Computed values

Task: estimate the DFT (LDA) result for a neutral vacancy on the Ni sublattice (4-fold site) in Ni₅PtSe₈ [#119] (28-atom simulation cell, with respect to the elemental phases) (remark: doubtful: it includes the strain energy of another functional's geometry).
Answer: defect formation energy 0.36 eV

Task: estimate the DFT-PBEsol result for Ba-site Ca in LaBaTe₂ [#160] (substitution level 1/7).
Answer: substitution energy 0.61 eV

Q: What does PET-OMAD-S (machine-learned potential) give for C-site N in Ta₂CSeTe [#156] (substitution level 1/7) (remark: doubtful: it includes the strain energy of another functional's geometry)?
A: The substitution energy is -0.68 eV.

Task: estimate the HISS result for a neutral As antisite on the Fe site in Fe₂Cu₂Sr₃As₄ [#164] (33-site supercell).
Answer: density of states within about 0.4 eV of the Fermi level 0.101 states/eV per atom, spin polarisation near the Fermi level -38.83 %, net spin moment of the cell 18.79 μB and largest spin moment on one atom 3.586 μB

Task: estimate the r2SCAN+SOC result for the (100) surface of Sc2Al3Ge2 [C2/m] (4.8 Å film).
Answer: calculated band gap 0.00 eV

Q: What does vdW-DF3-opt1 give for RhSc₂GeSi(001) [#12] (8.4-Å-thick slab)?
A: The work function is 3.80 eV.

Q: What does r2SCAN+rVV10 give for the (11-20) surface of Mg2Zn3S4Te [R3m] (3.9 Å film) (remark: doubtful: it includes the strain energy of another functional's geometry)?
A: The surface energy is 0.38 J/m².

Task: estimate the DFT-r2SCAN result for InPdPtSc(110) [#216] (6.9-Å-thick slab).
Answer: work function 4.19 eV

Q: What does DFT-HSE06 give for indium mononitride [#216]?
A: The calculated widest gap near the Fermi level is 0.503 eV and the calculated gap between filled and empty levels is 0.503 eV.
Experimentally, InN (F-43m) has a band gap of 0.61 eV (zincblende, direct).

Q: What does PET-OMat-S (machine-learned potential) give for Hf2ZrCo3 [P4/mmm]?
A: The shear modulus (Hill average) is 53.85 GPa, the Young's modulus (Hill average) is 142.7 GPa, the elastic constant C11 is 214.0 GPa, the elastic constant C12 is 89.95 GPa, the elastic constant C13 is 99.17 GPa and the elastic constant C33 is 222.2 GPa.

Q: What does DFT-r2SCAN give for the (11-20) surface of AcCuTeO6 [P312] (7.8 Å film)?
A: The work function is 6.38 eV.

Task: estimate the DFT-HSE06 result for Ni₅Co₅Fe₂ [#12].
Answer: calculated band gap 0.00 eV

Q: What does PET-MAD-S 1.6 (machine-learned potential) give for the (11-20) surface of Ga5N2P2Sb [R3m] (3.6 Å film)?
A: The surface energy is 0.26 J/m².

Task: estimate the DFT-HSE06 result for ordered Mg₀.₅Hg₀.₅Se [#31].
Answer: calculated widest gap near the Fermi level 1.308 eV and calculated gap between filled and empty levels 1.308 eV

Task: estimate the vdW-DF result for Rh5PtAl6 [Cmmm].
Answer: density of states within about 0.4 eV of the Fermi level 0.326 states/eV per atom

Q: What does WC give for C3A(101) [#139] (10.8-Å-thick slab)?
A: The electron affinity is 1.97 eV.